## CsNaMn2As2 (P4/nmm)
r2SCAN meta-GGA results
calculated Eg: 1.04 eV

## ReN2 (P21/c)
r2SCAN meta-GGA results
calculated Eg: 0.00 eV